crystal & system & functional & remark & ¹⁷O quadrupolar coupling constant C_Q [MHz] \\
\hline
amorphous InGaZnO$_4$ (a-InGaZnO$_4$) & O atom (bonded to 3 In and 2 Ga; 3.95 Å from the defect) at interstitial H (charge -1; as a hydroxyl; nearest metals Zn at 2.4 Å, Zn at 2.5 Å, In at 2.6 Å, Zn at 3.0 Å and Ga at 3.4 Å) & HSE06 on r2SCAN geometries & such values missed their lab check; a learned potential made the glass; metals trap two of the electrons, and in HSE06 such forms are almost never as stable as charge +1; the sign means little, as η is near 1 & 2.78 \\